We ran DFT-PBEsol on the (001) face of lacunar spinel GaV4S8 (#216) (14.4 Å film) and found that its net magnetic moment is 0.27 μB/atom. Experimentally, Cu2O (Pn-3m) has a formation enthalpy of -168.6 kJ/mol, or -0.5825 eV/atom (cubic). We ran DFT-PBE on cubic Cu2O (cuprous oxide) (#224) and found that its formation energy is -0.39 eV/atom. When orthorhombic NbTiSi4 (#22) is calculated with DFT-PBE (remark: doubtful: it includes the strain energy of another functional's geometry), the formation energy is -0.56 eV/atom. When a (0001)-oriented slab of Ag (silver) (about 10 Å thick, with Au for the outermost Ag) is calculated with DFT-r2SCAN, the work function is 5.04 eV.